In experiments on BeO (P63mc), a = 2.7 Å (hP4) and the density is 2.9 g/cm³ (293 K). DFT (r2SCAN) gives alpha-beryllium monoxide an a of 2.690 Å, a lattice parameter c of 4.370 Å, a ρ_calc of 3.032 g/cm³, a mean distance to the closest neighbouring atom of 1.643 Å, a minimum first-shell coordination distance d_min of Be of 1.643 Å and a distance from Be to its farthest first-shell neighbor of 1.651 Å.
DFT (r2SCAN) gives tetragonal Sr3Sc2O5S (space group P4/mmm) (+2.25% equibiaxial strain in (001)) an a of 4.160 Å, a lattice parameter c of 10.59 Å, a ρ_calc of 4.210 g/cm³, a mean distance to the closest neighbouring atom of 2.328 Å, a minimum first-shell coordination distance d_min of S of 3.332 Å and a distance from S to its farthest first-shell neighbor of 4.160 Å.
DFT (r2SCAN) gives tetragonal MgCuZnCdSe4 (space group I-4) (at 2 GPa) an a of 5.767 Å, a lattice parameter c of 11.38 Å, a ρ_calc of 5.105 g/cm³, a mean distance to the closest neighbouring atom of 2.432 Å, a minimum first-shell coordination distance d_min of Se of 2.376 Å and a distance from Se to its farthest first-shell neighbor of 2.613 Å.
DFT (r2SCAN) predicts that monoclinic ordered Ga0.5Al0.5BN2 (space group Cm) (-0.8% equibiaxial strain in (100)) has an a of 10.49 Å, a cell length b of 2.820 Å, a lattice parameter c of 4.967 Å, a ρ_calc of 4.410 g/cm³, a mean distance to the closest neighbouring atom of 1.662 Å and a minimum first-shell coordination distance d_min of N of 1.525 Å.